- bismuthinite (bismuth sulfide), (201) face, S termination above 2 Bi: r2SCAN+rVV10 specific surface energy 0.41 J/m^2
- RbBS$_3$ (P2$_1$/c), B-site vacancy: HSE06 hybrid DFT (remark: further charges may be stable) (+1/0) CTL above the VBM 0.89 eV, donor ionization energy (+1/0) 2.58 eV, acceptor ionization energy (0/-1) 0.97 eV, (0/-1) CTL below the CBM 2.50 eV, (-1/-3) CTL above the VBM 2.59 eV, (-1/-3) CTL below the CBM 0.88 eV
- BaGeTeO$_6$ (P312), Sb atom occupying a Te lattice site: r2SCAN with HSE06 band edges (remark: further charges may be stable) ZPL energy for electron capture by the 0 charge state 3.19 eV, lattice relaxation energy for electron capture by the 0 charge state 1.64 eV, average phonon energy for electron capture in charge state 0 62 meV, Huang–Rhys factor (lower bound) for electron capture in the 0 charge state 26.6, classical barrier for nonradiative electron capture in the 0 charge state 0.36 eV, vertical emission energy for radiative electron capture by the 0 state 1.54 eV
- MnAg$_6$F$_{12}$ (R-3): r2SCAN+U calculated band-gap energy 0.00 eV
- (10-10) V$_6$ZrP$_4$ surface (P-6m2), 2 P termination above V: r2SCAN meta-GGA work function φ 4.92 eV
- Ni2SnP (Pnma), (201) surface, ending in Sn over Ni: r2SCAN meta-GGA Δz of surface Sn (positive away from the slab center) -0.04 angstrom
- Ta4AlC3 (P63/mmc), dilute Co solute: r2SCAN meta-GGA (remark: it replaces Al; with a chemical potential of -0.16 eV for the replaced atom) heat of solution with respect to the pure elemental solute 0.51 eV
- CaP4 (P21/c), (100) surface, ending in half a plane of Ca over P, from the bulk band edges: HSE06 hybrid DFT E$_{vac}$ − E$_{VBM}$ 3.58 eV
- (100) Hf$_5$Te$_4$ surface (I4/m), Te termination above Hf: r2SCAN meta-GGA specific surface energy 0.80 J/m^2
- GdV2O4 (C2): r2SCAN+U hull distance 54 meV per atom, crystal density 6.66 g/cc
- In6MoO12 (R-3), In vacancy, in the growth that favours it most: r2SCAN with HSE06 band edges (remark: further charges may be stable) formation energy ΔE$_f$ with the Fermi level at the center of the bandgap 4.38 eV
- ZrW2 (Fd-3m), (100) surface, ending in half a plane of W over Zr: r2SCAN meta-GGA Δz of surface W (positive away from the slab center) -0.21 angstrom
- beta-magnesium molybdate, Tb atom occupying a Mg lattice site, 4i site at (0.2, 0, 0.36): r2SCAN with HSE06 band edges (remark: further charges may be stable) zero-phonon line for hole capture in charge state 0 3.56 eV, relaxation energy for hole capture in charge state 0 1.14 eV, avg. phonon energy (h⁺ capture at q = 0) 83 meV, lower-bound estimate of the Huang–Rhys parameter S for hole trapping in charge state 0 13.7, classical barrier for nonradiative hole capture in charge state 0 1.30 eV, vertical emission energy for radiative hole capture by the 0 state 2.43 eV
- (010) MgH$_6$S$_4$O$_{16}$ surface (P2$_1$/c), 2 H (out of H$_2$O) termination above O (out of H$_2$O) and O: r2SCAN+rVV10 height of occupied surface states above the valence-band maximum (VBM) 0.33 eV, scalar surface stress ½ Tr f (positive if tensile) 0.5 N/m
- TmNa$_2$RbF$_6$ (R3), Ba atom occupying a Rb lattice site: r2SCAN with HSE06 band edges (remark: further charges may be stable) zero-phonon line for hole capture in charge state 0 7.29 eV, relaxation energy for hole capture in charge state 0 2.00 eV, avg. phonon energy (h⁺ capture at q = 0) 31 meV, lower-bound estimate of the Huang–Rhys parameter S for hole trapping in charge state 0 64.9, classical barrier for nonradiative hole capture in charge state 0 3.49 eV, vertical emission energy for radiative hole capture by the 0 state 5.29 eV
- ordered W$_{0.5}$Mo$_{0.5}$S$_2$ (Amm2), Mo-site vacancy: r2SCAN+rVV10 with HSE06 band edges (remark: further charges may be stable) unpaired electron count at charge 0 0.00, unpaired electron count at charge -1 1, unpaired electron count at charge -2 2, unpaired electron count at charge -3 1
- zircon-type ZrSiO$_4$: r2SCAN with HSE06 band edges (remark: only lower bounds) p-type pinning level above the valence band edge 0.93 eV, n-type pinning energy below the conduction band minimum 0.28 eV
- chalcopyrite cadmium tin arsenide (I-42d), Si in dilute solid solution: r2SCAN+rVV10 (remark: it replaces Sn; with a chemical potential of -0.33 eV for the replaced atom) heat of solution with respect to the pure elemental solute -0.22 eV
- alpha-alumina, oxygen divacancy: r2SCAN meta-GGA (remark: v_O–v_O(-4) may not be converged; the host may rearrange around v_O–v_O(-4)) (-2/-4) CTL above the VBM 7.33 eV
- Cu2CdSn0.333Ge0.667Se4 (I-42m), random alloy: HSE06 hybrid DFT calculated band gap in the presence of spin-orbit coupling 0.75 eV, calculated band gap bowing parameter 0.05 eV
- SrSnP$_2$O$_8$ (C2/c), Sb atom occupying a Sn lattice site: DD-RSH-CAM (+1/-1) CTL above the VBM 5.71 eV, (+1/-1) CTL below the CBM 2.68 eV
- Rb2Na3ReO6 (C2/m), F on O's site, site 4i at 0.3 0 0.67: r2SCAN with HSE06 band edges (remark: further charges may be stable) unpaired electron count at charge +1 0.00, unpaired electron count at charge 0 1
- brookite titanium dioxide, Si atom occupying a Ti lattice site: r2SCAN with HSE06 band edges unpaired electron count at charge +3 1, unpaired electron count at charge +2 0.00, unpaired electron count at charge 0 0.00
- LiCaYBr6 (P-31c), Tm on Ca's site, in the growth that favours it most: r2SCAN+rVV10 with HSE06 band edges (remark: further charges may be stable) defect formation energy at the valence band maximum (q = +1) -3.44 eV, defect formation energy at the valence band maximum (q = 0) 0.94 eV, defect formation energy at the valence band maximum (q = -1) 6.21 eV